First-principles data

According to r²SCAN-D4//ωB97X-D3(BJ), the gas-phase dissociative ionization e⁻ + TaCl3(OiPr)2 → TaCl2(OiPr)2⁺ + Cl + 2 e⁻ (remark: not checked against measurements) has a thermodynamic threshold energy at 0 K of 9.69 eV.

According to PBE0-D3(BJ)//ωB97X-D3(BJ), the gas-phase dissociative electron attachment e⁻ + Ti(NMe2)3(OSiH3) → Ti(NMe2)2(OSiH3)⁻ + NMe2 (remark: not checked against measurements; a ground state's spin is unsure) has a thermodynamic threshold energy at 0 K of 2.95 eV.